DFT results

When CaFe2Ti2(PO4)6 (space group #146) is calculated with r²SCAN+U and HSE06, the highest longitudinal piezoelectric constant e is 0.18 C/m², the effective d33 along the optimum direction is 1.7 pC/N, the highest shear-mode piezoelectric charge coefficient is 8.4 pC/N, the hydrostatic charge coefficient dh (absolute value) is 3.4 pC/N, the largest longitudinal open-circuit electric field per unit uniaxial stress is 8.1 mV m/N and the square of the maximum thickness-mode electromechanical coupling factor is 0.2 %.